TaVMo6 (Cmmm) was studied in r2SCAN, where its mean Bader charge on tantalum atoms equals 0.57 e, its mean Bader charge on vanadium atoms equals 0.76 e and its mean Bader charge on molybdenum atoms equals -0.22 e.
Pd₃AgAu₂ (Cmmm) was studied in r2SCAN, where its mean Bader charge on palladium atoms equals 0.01 e, its mean Bader charge on silver atoms equals 0.18 e and its mean Bader charge on gold atoms equals -0.10 e.
Cu6Zn2Ga (C2/m) was studied in r2SCAN, where its mean Bader charge on copper atoms equals -0.09 e, its mean Bader charge on zinc atoms equals 0.21 e and its mean Bader charge on gallium atoms equals 0.11 e.
Within r2SCAN, Ce₂Ir₂Pb (P4/mbm) is found to have a mean Bader charge on cerium atoms of 1.44 e, a mean Bader charge on iridium atoms of -1.31 e and a mean Bader charge on lead atoms of -0.26 e.
Within r2SCAN+U, SrMn(PO₄)₂ (C2/m) is found to have a mean Bader charge on strontium atoms of 1.73 e, a mean Bader charge on manganese atoms of 2.14 e, a mean Bader charge on phosphorus atoms of 3.88 e and a mean Bader charge on oxygen atoms of -1.45 e.
LiCaIrH6 (F-43m) was studied in r2SCAN, where its mean Bader charge on lithium atoms equals 0.91 e, its mean Bader charge on calcium atoms equals 1.52 e, its mean Bader charge on iridium atoms equals -0.13 e and its mean Bader charge on hydrogen atoms equals -0.38 e.
Within r2SCAN, Ca₂Ni₄Ge₃P (P4mm) is found to have a mean Bader charge on calcium atoms of 1.40 e, a mean Bader charge on nickel atoms of -0.21 e, a mean Bader charge on germanium atoms of -0.37 e and a mean Bader charge on phosphorus atoms of -0.83 e.
Mg₃Cu₂AgIn₃ (P6̄2m) was studied in r2SCAN, where its mean Bader charge on magnesium atoms equals 1.54 e, its mean Bader charge on copper atoms equals -0.77 e, its mean Bader charge on silver atoms equals -1.67 e and its mean Bader charge on indium atoms equals -0.47 e.
Within r2SCAN+rVV10, anti-CdCl2-type Cs2O (R-3m) is found to have a mean Bader charge on cesium atoms of 0.71 e and a mean Bader charge on oxygen atoms of -1.41 e.
Ag₂Se (silver(I) selenide) (Pnma) was studied in r2SCAN, where its mean Bader charge on silver atoms equals 0.30 e and its mean Bader charge on selenium atoms equals -0.60 e.
Within r2SCAN+rVV10, C₁₇H₁₇BrN₂ (P1̄) is found to have a mean Bader charge on carbon atoms of 0.09 e, a mean Bader charge on hydrogen atoms of 0.04 e, a mean Bader charge on nitrogen atoms of -1.08 e and a mean Bader charge on bromine atoms of -0.09 e.
Ni₂IrAu (P4/mmm) was studied in r2SCAN, where its mean Bader charge on nickel atoms equals 0.32 e, its mean Bader charge on iridium atoms equals -0.32 e and its mean Bader charge on gold atoms equals -0.32 e.